Computed values

MnN [#87], (100) facet, 11.1 Å film; DFT-PBEsol; net magnetization 0.21 μB per atom
WCrN2 [#160], (11-20) facet, 7.1 Å film; HISS (remark: not the ground state); net magnetization 1.00 μB per atom
NdNaO2 [#141]; PBEsol+SOC; net magnetization 0.74 μB per atom
CoIr4 [#87], (110) facet, 12.6 Å film; SCAN+rVV10; net magnetization 0.26 μB per atom
AuCu3-type Al3U; MS-PBEl (remark: not the ground state); net magnetization 0.58 μB per atom
FeCoPdNi [P4mm], (110) surface, 5.4 Å film; DFT-HSE06; net magnetization 1.62 μB per atom
AlAu3Mn2 [#99]; optB88-vdW; net magnetization 1.37 μB per atom
IrMn2, (010) surface slab, about 7 Å thick, with Co for the outermost Ir; DFT-r2SCAN; net magnetization 3.13 μB per atom